## Ge$_{2}$SnTe$_{2}$S$_{2}$ (Cm)
DFT-PBEsol results
calculated band gap: 0.0 eV

## RbCdIrBr$_{4}$Cl$_{2}$ (C2)
TASK results
calculated band gap: 2.6 eV

## ScIn$_{2}$N$_{3}$ (P$\bar{3}$m1), (0001)-plane biaxial strain: -1.5%
PBEsol0 results
calculated band gap: 2.9 eV

## Cu<sub>2</sub>ScLa (P4/mmm)
r²SCAN+SOC results
calculated band gap: 0.0 eV

## ordered Ta$_{0.25}$Nb$_{1.75}$Mo (I4/mmm)
BEEF-vdW results
calculated band gap: 0.0 eV

## Rh2PdAl (I4/mmm)
DFT-r2SCAN results
calculated band gap: 0.0 eV

## cadmium silicon diphosphide (I$\bar{4}$2d)
BLYP results
calculated band gap: 1.4 eV
lab value: band gap 2.2 eV (chalcopyrite, 298 K)

## trinickel silicide (Pm$\bar{3}$m), uniaxial strain ε = +1% along [110]
DFT-HSE06 results
calculated band gap: 0.0 eV
lab value: unstrained Ni3Si (Pm-3m): band gap 0 eV (metallic, no gap)

## Ba$_{2}$ZnO$_{2}$Br$_{2}$ (C2/m)
DFT-HSE06 results
calculated band gap: 5.2 eV

## GaAl$_{2}$Sb$_{3}$ (I$\bar{4}$m2)
GW (G0W0@r²SCAN) results
calculated band gap: 1.5 eV

## Ti3ZnAl3Si2 (P-62m), on the lattice of Sc3ZnAl3Si2
DFT-r2SCAN results
calculated band gap: 0.0 eV

## Tl3VSe4 (I-43m)
r²SCAN+SOC results
calculated band gap: 1.7 eV

## PdAu$_{3}$ (Pmm2)
DFT-r2SCAN results
calculated band gap: 0.0 eV

## Na$_{3}$LuBr$_{6}$ (R3), in the unit cell of Na$_{3}$LuCl$_{6}$
DFT-PBEsol results
calculated band gap: 4.5 eV

## Cd2HgSe3 (Cc)
DFT-HSE06 results
calculated band gap: 0.9 eV

## CsKIn2O2 (Cm)
optB88-vdW results
calculated band gap: 0.8 eV